Simulation summary

## (11-20)-oriented ordered Hg0.5Zn0.5S surface (R3m), 8.1-Å-thick slab
DFT-PBE results
ionization potential: 5.92 eV

## Hg2Zn3S5 (R3m), (11-20) surface, 3.9 Å film
DFT-r2SCAN results
ionization potential: 6.07 eV

## (010)-oriented In5P2AsSb2 surface (Cm), 6.5-Å-thick slab
DFT-r2SCAN results
ionization potential: 5.09 eV

## InGa2P3 (P3m1), (11-20) surface, 5.9 Å film
PBE+D3(BJ) results
ionization potential: 5.19 eV

## ZrSn2PtSe8 (P2/m), two-dimensional crystal, 2-layer
LAK results
ionization potential: 6.14 eV

## zinc-blende TiC (F-43m), (110) surface, 11.6 Å film
DFT-PBEsol results
ionization potential: 3.52 eV

## WAsBr (P6_3mc), two-dimensional crystal, 1-layer-thick film
PBE0@PBE results
remark: doubtful
ionization potential: 6.51 eV

## (001)-oriented hexagonal La2O3 surface, 18.1-Å-thick slab
DFT-PBE results
ionization potential: 5.46 eV